Crystal; Space group; Functional; Remark; Result
Pb2ZnTeO6; R-3; r2SCAN; -; atomic volume 12.9 Å^3/atom
MnFeGaSe4; I-4; r2SCAN+rVV10; -; "largest atomic magnetic moment 4.08 μB; saturation magnetization 0.00 T; energy advantage of parallel spin alignment over the best alternative arrangement -249 meV per magnetic atom"
orthorhombic B6CeFeRu; Imm2, #44; r2SCAN; -; bulk modulus 253 GPa
orthorhombic KNp2Se6; Immm, #71; r2SCAN; -; ΔEf -1.44 eV atom⁻¹
tetragonal Cu2Fe4Y; P42/mnm, #136; r2SCAN; -; "theoretical density 7.09 g/cc; energy relative to competing phases 180 meV per atom; crystal binding energy relative to isolated atoms 4.29 eV atom⁻¹; density of states at the Fermi level 0.62 per eV per atom"
tetragonal GeMnSiSr; I-4m2, #119; r2SCAN; -; ΔEf -0.46 eV atom⁻¹
MgAlCr2O6; R3; PBE; -; atomic volume 9.6 Å^3/atom
cubic BiKLi2; Fm-3m, #225; r2SCAN; -; magnetization M 0.00 μB/atom
rhombohedral F6Li2RbSc; R-3c, #167; r2SCAN; -; ΔEf -3.57 eV atom⁻¹
Hf4Ti2SbAs2; I-4m2; r2SCAN; the magnetic order is undecided; "largest atomic magnetic moment 0.36 μB; saturation magnetization 0.00 T; absolute spin polarisation at the Fermi level 0.0 %; energy advantage of parallel spin alignment over the best alternative arrangement -3 meV per magnetic atom"
monoclinic gallium orthoniobate; C2/m, #12; PBE; -; "theoretical density 4.89 g/cc; energy relative to competing phases -8 meV per atom; crystal binding energy relative to isolated atoms 6.01 eV atom⁻¹"
rhombohedral Al4C5Si2; R-3m, #166; PBE; -; magnetization M 0.00 μB/atom